First-principles data

LAK predicts that VTaCO (P-6m2) has a volume of 12.1 Å^3/atom. PBEsol gives Ag5Cu (No. 47) a volume of 15.8 Å^3/atom. HSE06 predicts that Sr2CaPbTe4 (No. 10) (uniaxial [001] strain of +1.5%) has a volume of 35.9 Å^3/atom. HSE06 predicts that Li2AgAl3Te6 (No. 157) has a volume of 26.6 Å^3/atom. PET-OMat-S+D3(BJ) (machine-learned potential) gives ordered Sc0.5Al0.5N (No. 115) a volume of 12.3 Å^3/atom. r²SCAN predicts that Ba2CaO3 (No. 15) has a volume of 20.3 Å^3/atom. SevenNet-l3i5 (machine-learned potential) gives gamma′-Co4N (+2.4% biaxial strain parallel to (001)) a volume of 10.5 Å^3/atom. OFR2 gives RhPdO2 delafossite (uniaxial [11-20] strain of -1%) a volume of 11.9 Å^3/atom. PBEsol gives Ru3PdAl4 (No. 229) a volume of 13.3 Å^3/atom. PBEsol gives BeMg3SeTeS2 (No. 8) (uniaxial [010] strain of +0.8%) a volume of 23.5 Å^3/atom. SCAN predicts that Ti2GeSi (Amm2) has a volume of 17.2 Å^3/atom. PET-MAD-S 1.6 (machine-learned potential) predicts that ZnO (No. 186) has a volume of 11.8 Å^3/atom. r2SCAN+rVV10 gives Hf3SnO8 (No. 121) a volume of 11.1 Å^3/atom. HSE06 predicts that NaLaVO4 (No. 129) (uniaxial [001] strain of -2.25%) (remark: not the ground state) has a volume of 12.7 Å^3/atom. HSE06 gives CsBrF (I4/mmm) a volume of 31.6 Å^3/atom. SevenNet-l3i5 (machine-learned potential) predicts that Hf2GeN (No. 194) (+1.2% biaxial strain parallel to (0001)) has a volume of 15.3 Å^3/atom.